monoclinic CsAgBiCl6(100) surface in C2, 10.7 Å thick film | r2SCAN | calculated band gap: 0.00 eV
tetragonal K2ICl in P4/mmm | PBE0 | calculated band gap: 6.08 eV
6H-perovskite Ba3CaRu2O9, oxygen-site chlorine (ClO) (next to 1 Ru), substitution level 1/18 | r2SCAN (remark: not the ground state; doubtful: it includes the strain energy of another functional's geometry) | ΔE_sub: 1.32 eV
Cr2Pd2C in R-3m, (10-11) surface, 4.8 Å film | HSEsol | net spin moment: 1.32 Bohr magnetons per atom
SnTeS4 in C2/m, sheet, 1 layer | LDA | calculated band gap: 0.69 eV
trigonal Ta2WMoSe8 in P3m1 | optB88-vdW | DOS near E_F (about ±0.4 eV): 0.358 states/eV per atom
tetragonal Nb5Te4(101) surface in I4/m, 6.8 Å thick film | LDA | calculated band gap: 0.00 eV
CaGe2 in P-3m1, neutral Ge vacancy (site 3 of 4), 36-atom cell | HSE06 | DOS near E_F (about ±0.4 eV): 0.152 states/eV per atom
monoclinic Cd6Zn4Se2Te5S3 in Pm | MACE-MPA-0 (machine-learned potential) | incompressibility: 41 GPa
triclinic Na4Ca2Ge2ICl11 in P1, pair in the close arrangement | r2SCAN+rVV10 | pair binding energy (negative = bound): 0.009 eV
orthorhombic Hf3Pt2PdZnIn2(010) surface in Amm2, 12.9 Å thick film | vdW-DF-cx | DOS near E_F (about ±0.2 eV): 0.686 states/eV per atom
RbKCl2 in Fm-3m, (110) surface, 10.8 Å film | PBEsol | ionization energy: 5.51 eV
rhombohedral LuHCl in R-3m, sheet, 2 monolayers | LDA (VWN) | calculated band gap: 0.00 eV
LaRuSn, (001) film, ~10 Å thick, indexed on the ordered crystal's axes | r2SCAN | calculated band gap: 0.00 eV
Fe3C in R-3c, N substituting for C, 1 in 8 | PBEsol | DOS near E_F (about ±0.4 eV): 0.921 states/eV per atom | spin polarization near E_F: -33.10 % | net spin magnetic moment per cell: 41.62 μ_B | largest single-site spin moment (m_max): 1.785 μ_B
monoclinic NbW3SSe7 in Pm | r2SCAN+rVV10 | unit-cell edge length a: 5.765 Å | lattice constant b: 3.326 Å | unit-cell edge length c: 12.93 Å
Cu4Al4TeSe3S4 in P1 | r2SCAN | volume: 20.6 A^3/atom
monoclinic In2GaSb3(001) surface in C2/m, 16.8 Å thick film | r2SCAN | surface formation energy: 0.24 J m-2
tetragonal Mn2Pt3Ni5 in P4/mmm | MS-B86bl (remark: doubtful: it includes the strain energy of another functional's geometry) | E_form: -0.13 eV per atom
orthorhombic Nb4Cu3 in Cmmm, copper-site cobalt (CoCu), substitution level 1/12 | HSE06 | ΔE_sub: 0.52 eV
IrIn2O6 in Pnnm, (001) surface, 17.4 Å film | r2SCAN | average nearest-neighbor distance ⟨d_NN⟩: 1.961 Å | film thickness (nucleus to nucleus): 15.89 Å | minimum nearest-neighbour distance: 1.870 Å
tetragonal Mg8Bi(110) surface in I4/mmm, 13.7 Å thick film | HSE06 | DOS near E_F (about ±0.2 eV): 0.441 states/eV per atom
rhombohedral Y8ZnTe4Se3 in R-3m, neutral antisite zinc on the yttrium sublattice (ZnY) (next to 2 Se, 3 Te and 1 Zn), 32-atom cell, μ_i = μ_i(pure element) | optB88-vdW (remark: doubtful: it includes the strain energy of another functional's geometry) | energy of formation: 1.96 eV
monoclinic GeSi5 in P2/c | PBEsol | volume: 20.5 A^3/atom